First-principles data

crystal  space group  system  functional  remark  result
D022 Al3Nb  -  Strukturbericht D0_22  r²SCAN + Boltzmann transport  this method missed its lab check  ρa(295 K), phonon-limited 24.3 μΩ-cm; c-axis phonon-limited resistivity at 295 K 21.1 μΩ-cm; direction-averaged phonon-limited resistivity at 295 K 23.1 μΩ-cm
a single Ta adatom on TiN(111), with a full layer of NH in the places of the next N  -  including any reaction with the surface  RPBE  the same calculation in r2SCAN+rVV10 missed its lab check; it reacts with the surface, and a lower structure may well be missing; an idealized termination  Eb = E_slab + E_atom − E_slab+atom 7.55 eV
gas-phase reaction e + GaCl2(OCH2CF3) → GaCl(OCH2CF3) + Cl⁺ + 2e  -  -  ωB97M-V//ωB97X-D3(BJ)  not checked against measurements  thermochemical threshold at 0 K 17.20 eV
hydrogenated amorphous silicon carbonitride (SiCN:H) with 39% H (modelled as Si36N22C28H54)  -  one Xe atom, at one cell's bottleneck, in a ring of 13 Si, 10 C and 3 N atoms, centred 1.63 Å from the nearest atom of the undisturbed glass, closest contact Xe to H 2.60 Å, at the transition state  r²SCAN+rVV10  the glass is a bond-switching model  xenon partial charge from Bader analysis 0.04 e; maximum displacement magnitude among the glass matrix atoms 1.55 Å; deformation energy of the glass 0.78 eV
diamond cubic Si  Fd-3m  F_i-As_Si complex, net charge +1, electron spin 1/2, roughly Cs local symmetry  PBEsol on HSE06 geometries  this charge is never the stable one; probably depends on the cell's size  net spin magnetization summed over all As sites 0.04 electrons; net spin magnetization summed over all F sites 0.02 electrons; net spin magnetization summed over all Si sites 0.94 electrons
reaction MoH2Cp2* → MoH2(cyclo[CCHCHCHCH])(Cp)* + H* on Mo(110) precovered with 4.6 H per nm²  -  surface cell area 1.75 nm²  r²SCAN+rVV10//rev-vdW-DF2  the same calculation in rev-vdW-DF2 missed its lab check on clean surfaces' barriers; the clean surface's value is doubtful  ΔETS relative to the clean surface (gas-phase reference for both) 0.08 eV
amorphous In-Ga oxide (In:Ga = 1:5)  -  O atom (neighbours Ga at 1.82 Å (which has 4 O), Ga at 1.87 Å (3 O), Ga at 2.03 Å (5 O); 3.07 Å from the defect) at an O vacancy (charge +1; the missing O was bonded to 3 Ga; nearest metals Ga at 1.7 Å, Ga at 1.9 Å, Ga at 2.3 Å, In at 3.5 Å and Ga at 3.7 Å)  r²SCAN  not checked against measurements; a learned potential made the glass; this form is never the stable one in HSE06  contact hyperfine parameter for O-17 -26.8 MHz; ¹⁷O hyperfine principal value (smallest in magnitude) -12.8 MHz; ¹⁷O HFC tensor principal value of intermediate magnitude -13.2 MHz; largest-magnitude ¹⁷O A-tensor principal component -54.5 MHz
β-Ga2O3  C2/m  Si on O's site, on the 4i site with 3 Ga neighbours at a mean 1.87 Å  r²SCAN with HSE06 band edges  an unsure finite-size correction; the host's gap may be too narrow  (4+/2+) charge transition level above the VBM 3.16 eV; (4+/2+) charge transition level below the CBM 1.04 eV
low quartz (SiO2)  -  C_O-B_Si complex, charge 0, spin 1/2, about C1 symmetry, nucleus: Si with 3 O at 1.62 to 1.63 Å and 1 C at 1.85 Å, 1.85 Å from the atom with the most spin  HSE06  -  spin-up minus spin-down electron count in the atom's Voronoi cell 0.032 electrons; integrated s spin density inside the atomic PAW sphere -0.006 electrons; local p-channel spin population (PAW-sphere projection) -0.001 electrons; d-projected spin magnetization within the atom's PAW sphere 0.011 electrons
bixbyite In2O3  Ia-3  C_O-Al_In complex, charge +4, C1 symmetry, local vibrational mode: the highest of 7 found about its light atoms, mainly a stretch of O-C  PBEsol at r²SCAN's lattice  its lab check passed, but had no case like this; further local modes may be missing  harmonic wavenumber ν̃ 1351 cm-1
hexagonal MoC  P-6m2  hydrogen trapped by the molybdenum vacancy  r²SCAN+rVV10 on rescaled r²SCAN geometries  not checked against measurements  log10 of the vacancy concentration per host atom required to trap 50% of the H at 100 °C -14.0; log10 of the vacancy concentration per host atom required to trap 50% of the H at 400 °C -8.2; log10 of the vacancy concentration per host atom required to trap 50% of the H at 800 °C -5.5
gaseous PH2  -  name: phosphorus dihydride  ωB97M-V//ωB97X-D3(BJ)  not checked against measurements  vertical ionization energy 9.68 eV; IP_ad 9.68 eV; vertical electron affinity 1.21 eV; electron affinity E(optimized neutral) − E(optimized anion) 1.23 eV; anion VDE 1.22 eV